The (0001) surface of hcp Cu (P63/mmc) (8.3 Å film) was studied in DFT-PBEsol, where its DOS within ~0.2 eV of EF equals 0.354 states/eV per atom.
Within DFT-PBE, the (0001) face of hexagonal vanadium disilicide (8.5 Å thick layer) is found to have a DOS within ~0.2 eV of EF of 0.607 states/eV per atom, a spin polarization around the Fermi energy of -8.54 % and a highest spin magnetic moment among all atomic sites of 1.025 μ_B.